{"compound": "Be₂OF₂", "space_group": "Cmc2₁, No. 36", "method": "r2SCAN+rVV10", "D_calc [g/cm^3]": 2.83, "cohesive energy of the solid [eV/atom]": 5.76}
{"compound": "cubic ThO₂", "method": "r2SCAN", "D_calc [g/cm^3]": 9.98, "cohesive energy of the solid [eV/atom]": 8.07, "observed": "density = 10010 kg/m³ (cubic), cohesive energy = 7.95 eV per atom (cubic, atomization enthalpy at 298 K, thermochemical cycle)"}
{"compound": "ordered Sr₀.₇₅Ca₀.₂₅O", "space_group": "Pm-3m, No. 221", "method": "r2SCAN", "D_calc [g/cm^3]": 4.64, "E_hull (compound itself excluded from the hull) [meV per atom]": 37, "cohesive energy of the solid [eV/atom]": 5.35}
{"compound": "LiY₄RhSi₄", "space_group": "C2/m, No. 12", "method": "r2SCAN", "D_calc [g/cm^3]": 4.77, "E_hull (compound itself excluded from the hull) [meV per atom]": 25, "cohesive energy of the solid [eV/atom]": 5.09, "density of states at the Fermi level [per eV per atom]": 0.38}
{"compound": "BaZn(OH)₄", "space_group": "P4bm, No. 100", "method": "r2SCAN+rVV10", "D_calc [g/cm^3]": 4.04, "E_hull (compound itself excluded from the hull) [meV per atom]": 41, "cohesive energy of the solid [eV/atom]": 4.08}
{"compound": "Cs₂LuRe(CN)₆", "space_group": "Fm-3m, No. 225", "method": "r2SCAN", "D_calc [g/cm^3]": 3.96, "E_hull (compound itself excluded from the hull) [meV per atom]": -40, "cohesive energy of the solid [eV/atom]": 6.02}
{"compound": "TlFe₂F₇", "space_group": "Ima2, No. 46", "method": "r2SCAN+U", "D_calc [g/cm^3]": 5.13, "E_hull (compound itself excluded from the hull) [meV per atom]": 6}
{"compound": "V", "space_group": "Pm-3n, No. 223", "system": "spin-restricted", "method": "PBE", "D_calc [g/cm^3]": 6.17, "cohesive energy of the solid [eV/atom]": 5.34, "density of states at the Fermi level [per eV per atom]": 1.14, "observed": "V (Im-3m): density = 6.1 g/cm³ (293 K), cohesive energy = 5.31 eV per atom (0 K)"}
{"compound": "TiSnF₈", "space_group": "Cmmm, No. 65", "method": "r2SCAN+rVV10", "D_calc [g/cm^3]": 4.35, "E_hull (compound itself excluded from the hull) [meV per atom]": 19, "cohesive energy of the solid [eV/atom]": 4.69}
{"compound": "CoO", "space_group": "P6₃/mmc, No. 194", "method": "HSE06+D3", "D_calc [g/cm^3]": 6.60, "observed": "CoO (phase not stated): density = 6.45 g/cm³ (cubic)"}
{"compound": "Sr2CaP2", "space_group": "P3m1", "method": "LAK", "D_calc [g/cm^3]": 2.99, "E_hull (compound itself excluded from the hull) [meV per atom]": 30}
{"compound": "Ag₂RaGeTe₄", "space_group": "I222, No. 23", "method": "r2SCAN", "D_calc [g/cm^3]": 6.19, "cohesive energy of the solid [eV/atom]": 3.12}
{"compound": "CsAlI4", "space_group": "P63mc", "method": "r2SCAN+rVV10", "D_calc [g/cm^3]": 3.71, "E_hull (compound itself excluded from the hull) [meV per atom]": 61, "cohesive energy of the solid [eV/atom]": 2.84}
{"compound": "Na₃W₂Mo₂O₁₃", "space_group": "I4/mmm, No. 139", "method": "r2SCAN", "D_calc [g/cm^3]": 5.77, "E_hull (compound itself excluded from the hull) [meV per atom]": 59, "cohesive energy of the solid [eV/atom]": 5.57, "density of states at the Fermi level [per eV per atom]": 0.08}
{"compound": "Al₃VO₆", "space_group": "R32, No. 155", "method": "PBE", "D_calc [g/cm^3]": 4.14, "E_hull (compound itself excluded from the hull) [meV per atom]": 50, "cohesive energy of the solid [eV/atom]": 6.19, "density of states at the Fermi level [per eV per atom]": 0.42}
{"compound": "Ba₆Cr₅SiO₁₆", "space_group": "R3, No. 146", "method": "r2SCAN+U", "D_calc [g/cm^3]": 5.59, "E_hull (compound itself excluded from the hull) [meV per atom]": 31}
{"compound": "Bi₃Ga₃Cr₂O₁₂", "space_group": "Ia-3d, No. 230", "method": "r2SCAN+U", "D_calc [g/cm^3]": 7.63, "E_hull (compound itself excluded from the hull) [meV per atom]": 21}
{"compound": "VOsP", "space_group": "Pnma, No. 62", "system": "spin-restricted", "method": "r2SCAN", "D_calc [g/cm^3]": 11.45, "cohesive energy of the solid [eV/atom]": 5.94, "density of states at the Fermi level [per eV per atom]": 0.49}
{"compound": "Zr8H9", "space_group": "R32", "method": "PBEsol", "D_calc [g/cm^3]": 6.18, "density of states at the Fermi level [per eV per atom]": 0.63}
{"compound": "SrNbS₂", "space_group": "C2/c, No. 15", "method": "r2SCAN", "D_calc [g/cm^3]": 4.75, "cohesive energy of the solid [eV/atom]": 5.08}
{"compound": "SiNF₇", "space_group": "R3m, No. 160", "method": "r2SCAN+rVV10", "D_calc [g/cm^3]": 2.03, "E_hull (compound itself excluded from the hull) [meV per atom]": 27, "cohesive energy of the solid [eV/atom]": 3.87}
{"compound": "Li2ZrP2", "space_group": "P-3m1", "method": "r2SCAN", "D_calc [g/cm^3]": 3.25, "E_hull (compound itself excluded from the hull) [meV per atom]": -26, "cohesive energy of the solid [eV/atom]": 4.21, "density of states at the Fermi level [per eV per atom]": 0.032}
{"compound": "AuTeI", "space_group": "P21/c", "method": "vdW-DF-cx", "D_calc [g/cm^3]": 7.74}
{"compound": "CsNb3S6", "space_group": "P-62m", "method": "r2SCAN+rVV10", "D_calc [g/cm^3]": 3.88, "E_hull (compound itself excluded from the hull) [meV per atom]": -9, "cohesive energy of the solid [eV/atom]": 5.37, "density of states at the Fermi level [per eV per atom]": 0.52}